With r²SCAN, we obtain for the La-Y-Mg compound La₄YMg₂ in No. 166 a states at the Fermi level per eV per atom of its element (La 5d) of 1.20, a states at the Fermi level per eV per atom of its element (La 4f) of 0.11 and a states at the Fermi level per eV per atom of its element (Y 4d) of 1.23. With r²SCAN, we obtain for Zr₂SbS in No. 160 a states at the Fermi level per eV per atom of its element (Zr 4d) of 0.93, a states at the Fermi level per eV per atom of its element (Sb 5s) of 0.026, a states at the Fermi level per eV per atom of its element (Sb 5p) of 0.17 and a states at the Fermi level per eV per atom of its element (S 3p) of 0.090.